Simulation summary

reaction C6H6* → CHCHCHCHCHCH* on Cu(111)
functional: rev-vdW-DF2
remark: not checked against measurements
reaction energy relative to isolated adsorbed species, without coadsorbate interactions: 1.96 eV

CH$_{2}$N(ads) → HCN(ads) + H(ads) on NiAl(110) with mixed Al/Ni termination
functional: optB88-vdW//rev-vdW-DF2
remark: not checked against measurements
reaction energy relative to isolated adsorbed species, without coadsorbate interactions: 0.56 eV

Cu$_{2}$O(100) surface bearing 5.6 bridging OH groups per nm², representing the native oxide of copper, reaction O-H* + MoCl5 → O-MoCl4* + HCl at a full inhibitor layer of butylphosphonic acid (bound by BuPO3H2 + OH* → PC4H10O3* + H2O; 5.6 per nm²), less one molecule per cell,, 1.43 nm² surface unit cell
functional: r2SCAN+rVV10
remark: not checked against measurements; a surface atom is drawn up, over an unknown barrier; the reference layer relaxed to a lower form
ΔE, separated reactants → separated products: 0.99 eV

phosphorus-doped oxide (PSG) with 1 P per 8 Si (Si$_{32}$P$_{4}$O$_{74}$ cell), reaction P-O + HCl → P-Cl + H-O of one molecule with one P-O bond, for one 1.58 Å P–O bond chosen for a low-energy transition state, attacked P bonded to 4 O, leaving O bonded to 1 P and 1 Si with a bond angle of 137°
functional: rev-vdW-DF2 on r2SCAN+rVV10 geometries
remark: the same calculation in r2SCAN+rVV10 missed its lab check on reaction energies; the glass is a bond-switching model
ΔE$_{r}$ with respect to the isolated gas molecule and the empty glass host (exothermic if < 0): 0.09 eV

cyclo[CH$_{2}$CH$_{2}$CH$_{2}$CH$_{2}$CH$_{2}$](ads) → cyclo[CH$_{2}$CH$_{2}$CH$_{2}$CH$_{2}$CH](ads) + H(ads) over Si-terminated NbSi$_{2}$ (10-12)
functional: rev-vdW-DF2
remark: not checked against measurements
reaction energy relative to isolated adsorbed species, without coadsorbate interactions: -0.41 eV

clean Si(001)-(2×1) apart from the reaction site, reaction H* + H* → H2(g) (recombinative desorption) at facing atoms of two dimer rows (Si-H and Si-H), surface cell area 2.36 nm²
functional: RPBE//r2SCAN+rVV10
remark: not checked against measurements; a bare dimer is flat rather than buckled in some state; a state with two lone dangling bonds may have a lower, spin-polarized form
reaction energy to the separated products: 1.29 eV

CH$_{3}$NH(ads) → CH$_{3}$N(ads) + H(ads) on Ti$_{5}$Si$_{3}$(0001) with mixed Si/Ti termination
functional: rev-vdW-DF2
remark: not checked against measurements; the program warned about an electronic state
reaction energy relative to isolated adsorbed species, without coadsorbate interactions: -1.90 eV

N(CH$_{3}$)$_{2}$(a) + HCOOH(a) → HN(CH$_{3}$)$_{2}$(a) + HCOO(a) on a W(110) surface
functional: r2SCAN+rVV10//rev-vdW-DF2
remark: not checked against measurements
reaction energy relative to isolated adsorbed species, without coadsorbate interactions: -0.37 eV